| compound | symmetry | system | functional | remark | work function [eV] |
|---|---|---|---|---|---|
| VMnRuZn | F-43m | (1 1 0)-oriented surface, 4.2 Å thick film | DFT (PBEsol) | doubtful | 4.71 |
| Ca₂Ir₂Al₃ | C2/m | (0 0 1)-oriented surface, 12.8 Å thick film | DFT (PBEsol) | - | 3.72 |
| Ta2CN | P3m1 | (11-20) surface, 8.1 Å film | DFT-LDA | - | 4.25 |
| RuCo₂Al | Fm-3m | (1 1 0)-oriented surface, 4.1 Å thick film | PBEsol+SOC | - | 4.87 |